Calculated properties

CaSiF6 in #225 / r²SCAN / shear modulus of elasticity 29 GPa / E-modulus 76 GPa
Ag2ZnGa in #25 / r²SCAN / shear modulus of elasticity 17 GPa / E-modulus 48 GPa
Li2Ta4O11 in R-3c / r²SCAN+rVV10 / shear modulus of elasticity 59 GPa / E-modulus 158 GPa
Ta8Au in I4/mmm / r²SCAN / shear modulus of elasticity 77 GPa / E-modulus 205 GPa
Co2MnSn in #225 / r²SCAN / shear modulus of elasticity 92 GPa / E-modulus 235 GPa
ZnTiF6 in R-3 / r²SCAN / shear modulus of elasticity 29 GPa / E-modulus 59 GPa
K4NiO4 in #137 / r²SCAN / shear modulus of elasticity 18 GPa / E-modulus 46 GPa
AuAsSe in #62 / r²SCAN+rVV10 / shear modulus of elasticity 12 GPa / E-modulus 34 GPa
TiMnGe in #189 / r²SCAN / shear modulus of elasticity 76 GPa / E-modulus 186 GPa
Sc3GeN2 in #194 / r²SCAN+rVV10 / shear modulus of elasticity 111 GPa / E-modulus 269 GPa
Bi16Mg7InO48 in #69 / r²SCAN / shear modulus of elasticity 69 GPa / E-modulus 179 GPa
Zn3Al2Te6 in #5 / r²SCAN / shear modulus of elasticity 22 GPa / E-modulus 56 GPa
MnCo5Ga4 in R-3m / r²SCAN / shear modulus of elasticity 71 GPa / E-modulus 189 GPa
Sc10C3Sb4 in #139 / r²SCAN / shear modulus of elasticity 61 GPa / E-modulus 151 GPa
ScVMoO7 in #2 / r²SCAN+U / shear modulus of elasticity 21 GPa / E-modulus 58 GPa
Pb6GeO8 in F-43m / r²SCAN / shear modulus of elasticity 19 GPa / E-modulus 48 GPa
Cd8Zn3PdTe12 in #1 / r²SCAN+rVV10 / shear modulus of elasticity 14 GPa / E-modulus 37 GPa
Mg7NiMo16O32 in #5 / r²SCAN+U / shear modulus of elasticity 35 GPa / E-modulus 98 GPa
Zr2Ta3Ge4 in P21/c / r²SCAN+rVV10 / shear modulus of elasticity 104 GPa / E-modulus 261 GPa
β-Ag2Te in #14 / r²SCAN+rVV10 / shear modulus of elasticity 17 GPa / E-modulus 47 GPa
AuSc7B24O48 in #5 / r²SCAN / shear modulus of elasticity 30 GPa / E-modulus 79 GPa
L12 TiAl3 in #221 / r²SCAN / shear modulus of elasticity 79 GPa / E-modulus 192 GPa [experiment: TiAl3 (tI8, I4/mmm): shear modulus = 93 GPa (polycrystal, average of single-crystal constants), Young's modulus = 215.7 GPa (polycrystal, average of single-crystal constants)]
Mn3Ni7 in #12 / r²SCAN / shear modulus of elasticity 90 GPa / E-modulus 232 GPa
ZrPtAl in #189 / r²SCAN+rVV10 / shear modulus of elasticity 56 GPa / E-modulus 152 GPa
Na3La9O3(BO3)8 in #189 / r²SCAN / shear modulus of elasticity 54 GPa / E-modulus 142 GPa
ZrGeSb in #129 / r²SCAN / shear modulus of elasticity 79 GPa / E-modulus 190 GPa
Ba3Zn6Si4TeO20 in #12 / r²SCAN / shear modulus of elasticity 46 GPa / E-modulus 121 GPa
Pt9Cu3B5 in #189 / r²SCAN / shear modulus of elasticity 43 GPa / E-modulus 123 GPa
Nd3AlC in Pm-3m / r²SCAN / shear modulus of elasticity 48 GPa / E-modulus 117 GPa
La4B6O15 in #15 / DFT-LDA / shear modulus of elasticity 77 GPa / E-modulus 199 GPa
Ca16PtSi7O32 in P1 / r²SCAN / shear modulus of elasticity 48 GPa / E-modulus 123 GPa
Cu6AuGe in #187 / r²SCAN+rVV10 / shear modulus of elasticity 48 GPa / E-modulus 131 GPa